rev-vdW-DF2//r2SCAN+rVV10 run on AlN(0001), with NH2 on three in four of the top Al atoms and NH3 on the rest, carrying the product of N-H* + MoCp2H2 → N-MoH2(C5H5)* + CpH, reaction MoH2(C5H5)* + H2 → MoH3* + CpH, in-plane cell area 1.00 nm² (remark: not checked against measurements; the polar slab has an unscreened field; the precursor's own reaction is doubtful) finished: reaction energy before product desorption, relative to the separated reactants = -0.10 eV, reaction energy from the separated reactants to the separated products = 2.49 eV, byproduct desorption energy, E_des = 2.59 eV
r2SCAN+rVV10 run on clean Cu(111), tricarbonyl(1,3-cyclohexadiene)ruthenium adsorbed on a full inhibitor layer of aniline (bound by aniline → C6H6N* + ½ H2; 5.4 per nm²), in-plane cell area 1.48 nm² finished: closest Ru···H contact, Ru of the molecule to H of an inhibitor = 3.11 Å, height of the precursor Ru atom above the topmost heavy atom of the undisturbed layer = 3.9 Å, Bader net charge of the adsorbate = -0.01 e
ωB97M-V//r2SCAN+rVV10 run on NH₂-terminated α-cristobalite SiO₂(101) (4.9 NH₂/nm²), reaction Mo(CO)6 → MoC6O6(NH2)* (in which the surface's Si-N bond parts, with what it took from the surface in brackets), in-plane cell area 1.63 nm² (remark: not checked against measurements; the slab has a lower form; the surface is metastable, as it has a lower form) finished: reaction energy before product desorption, relative to the separated reactants = -0.21 eV
transition-state theory on optB88-vdW//r2SCAN+rVV10 run on amorphous HfO2 with 6.7 OH per nm², tris(methylcyclopentadienyl)yttrium adsorbed on a full inhibitor layer of butanethiol (bound by BuSH + OH* → C4H9S* + H2O; 3.3 per nm²), 1.19 nm² cell, gas at 10 Pa (remark: not checked against measurements; crowded by its periodic images; one patch of a glass that a learned potential made; with estimated vibrations) finished: log10 of the equilibrium fractional coverage by the intact molecule at 250 °C, ignoring reactions = -3.0
transition-state theory on ωB97M-V//r2SCAN+rVV10 run on amorphous Si3N4 with 4.3 NH2 and 4.3 NH per nm², bis(N,N'-diisopropylacetamidinato)cobalt adsorbed, 2.33 nm² cell (remark: not checked against measurements; one patch of a glass that a learned potential made; the slab has a lower form) finished: Arrhenius E_des for intact molecular desorption at 250 °C = 1.30 eV, log10 of the first-order rate constant for molecular desorption in s⁻¹ at 150 °C = 3.9, log10 of the first-order rate constant for molecular desorption in s⁻¹ at 250 °C = 6.9, log10 of the first-order rate constant for molecular desorption in s⁻¹ at 350 °C = 8.9, log10 of the first-order rate constant for molecular desorption in s⁻¹ at 450 °C = 10.3
transition-state theory on optB88-vdW//r2SCAN+rVV10 run on disordered RuO₂ on Ru(0001) with an OH density of 3.8 nm⁻² (ruthenium native-oxide model), tetrakis(ethylmethylamido)hafnium adsorbed, 1.57 nm² supercell, gas pressure 10 Pa (remark: not checked against measurements; a lower, reacted state exists; includes a change of the surface's moments; includes a rearrangement of the surface; its electronic state is in doubt; one patch of a glass that a learned potential made) finished: log10 of the equilibrium fractional coverage by the intact molecule at 250 °C, ignoring reactions = 0.0
rev-vdW-DF2//r2SCAN+rVV10 run on amorphous MoO₃ with 4.1 × 10¹⁴ OH/cm² (model of Mo native oxide), reaction MoCl5 → MoCl4* + Cl* at a full inhibitor layer of bis(dimethylamino)dimethylsilane (bound by SiMe2(NMe2)2 + H* → SiC4H12N* + C2H7N; 2.0 per nm²), in-plane cell area 1.46 nm² (remark: not checked against measurements; a product has no bond to the surface, and might desorb; a surface atom is drawn up, over an unknown barrier; one patch of a glass that a learned potential made) finished: reaction energy before product desorption, relative to the separated reactants = -1.36 eV
r2SCAN+rVV10 run on clean TiN(100), inhibitor layer of iodoethane (bound by EtI → C2H5* + I*), 1.78 nm² periodic slab, molecular surface concentration 0.6 nm⁻² (remark: its electronic state is in doubt) finished: fractional surface coverage by the molecules' van der Waals spheres = 0.18, D_max of the openings in the layer = 9.9 Å, mean vertical distance from the surface to the molecules' topmost atoms = 3.9 Å
r2SCAN+rVV10 run on OH-terminated 4H-SiC(0001) (one OH per surface Si atom), reaction O-H* + Hf(MeCp)2Me(OMe) → O-Hf(MeCp)2Me* + MeOH (Hf(MeCp)2Me(OMe) = methoxo(methyl)bis(methylcyclopentadienyl)hafnium), in-plane cell area 0.98 nm² (remark: not checked against measurements; on the hexagonally stacked one of this polytype's two terraces) finished: reaction energy from the separated reactants to the separated products = 0.70 eV
optB88-vdW//r2SCAN+rVV10 run on clean Ru(0001), bis(cyclopentadienyl)cobalt adsorbed on a full inhibitor layer of acetylacetone (enol) (bound by Hacac → C5H7O2* + ½ H2; 2.5 per nm²), in-plane cell area 1.57 nm² (remark: not checked against measurements) finished: molecular E_ads, negative for exothermic adsorption = -1.11 eV
rev-vdW-DF2//r2SCAN+rVV10 run on clean W(110), full inhibitor layer of 1,2-ethanedithiol (bound by ethanedithiol → C2H5S2* + ½ H2), 1.48 nm² periodic slab, molecular surface concentration 3.4 nm⁻² (remark: r2SCAN+rVV10 missed its lab check on layers' densities and losses; a denser layer of further products may form) finished: mean ΔE_rxn per molecule = -3.15 eV
r2SCAN+rVV10 run on amorphous Al₂O₃ with a surface F density of 7.2 nm⁻², reaction Mo(PhEt)2 → Mo(PhEt)* + PhEt (Mo(PhEt)2 = bis(ethylbenzene)molybdenum), in-plane cell area 2.22 nm² (remark: one patch of a glass that a learned potential made; the saddle covers only part of the step; the slab has a lower form) finished: d_TS(Mo–F) of the bond formed in the reaction = 2.23 Å, smallest of the 6 scissile molybdenum–carbon bond distances at the transition state = 2.57 Å, longest molybdenum–carbon distance in the transition state among the 6 such bonds broken in the reaction = 4.21 Å, TS imaginary frequency (lower bound) = 33 cm-1, zero-point energy difference between the transition state and the separated reactants = 0.02 eV
rev-vdW-DF2//r2SCAN+rVV10 run on bare Si-Co-Si-terminated CoSi₂(111) surface, MoCl5 adsorbed on a full inhibitor layer of butanethiol (bound by BuSH → C4H9S* + H*; 3.6 per nm²), less one molecule per cell,, in-plane cell area 1.10 nm² (remark: not checked against measurements) finished: molecular E_ads, negative for exothermic adsorption = -1.97 eV
r2SCAN+rVV10 run on wurtzite-type CoO(0001) surface with a bridging OH coverage of 5.7 nm⁻² (model of the native oxide of Co), full inhibitor layer of trimethoxy(propyl)silane (bound by Si(nPr)(OMe)3 + H* → SiC5H13O2* + CH4O), 1.40 nm² periodic slab, molecular surface concentration 2.8 nm⁻² finished: fractional surface coverage by the molecules' van der Waals spheres = 0.98, D_max of the openings in the layer = 0.7 Å, mean vertical distance from the surface to the molecules' topmost atoms = 5.7 Å
r2SCAN+rVV10 run on hydroxylated m-ZrO₂(-111) with 4.5 bridging OH/nm², reaction O-H* + MoO2(acac)2 → O-MoO2(acac)* + Hacac (MoO2(acac)2 = bis(acetylacetonato)dioxomolybdenum), in-plane cell area 1.33 nm² (remark: not checked against measurements) finished: reaction energy before product desorption, relative to the separated reactants = -2.84 eV, reaction energy from the separated reactants to the separated products = -1.94 eV, byproduct desorption energy, E_des = 0.90 eV
transition-state theory on rev-vdW-DF2//r2SCAN+rVV10 run on amorphous InGaZnO₄ surface bearing 6.9 OH groups per nm², tricarbonyl(2,3-dimethylbutadiene)ruthenium adsorbed, 1.16 nm² supercell, gas pressure 10 Pa (remark: not checked against measurements; one patch of a glass that a learned potential made; the slab has a lower form) finished: log10 of the equilibrium fractional coverage by the intact molecule at 250 °C, ignoring reactions = -7.9
transition-state theory on rev-vdW-DF2//r2SCAN+rVV10 (no better than guessing on published processes) run on bare cobalt(0001) versus amorphous SiO₂, OH coverage 4.1 nm⁻², initial uptake of bis(acetylacetonato)dicarbonylruthenium with no inhibitor, 10 Pa precursor partial pressure (remark: this method missed its lab check on sticking probabilities; first steps on ideal surfaces, not a film's selectivity; one patch of a glass that a learned potential made; the slab has a lower form; this approach missed its lab check on selectivity; uptake on Co(0001) may be too high; uptake on SiO2 is rough) finished: log10 of the uptake rate ratio of Co(0001) to SiO₂ at 250 °C = 11.5, log10 of the uptake rate ratio of Co(0001) to SiO₂ at 350 °C = 10.0
r2SCAN+rVV10 run on clean c-TaN(100), distorted, reaction [C2H6N]* + HfCl4 → Cl* + [C2H6N]HfCl3 at a full inhibitor layer of bis(dimethylamino)dimethylsilane (bound by SiMe2(NMe2)2 → SiC4H12N* + C2H6N*; 1.3 per nm²), in-plane cell area 1.54 nm² (remark: not checked against measurements; its electronic state is in doubt; the ideal slab's distortion is peculiar to this cell) finished: reaction energy from the separated reactants to the separated products = -0.36 eV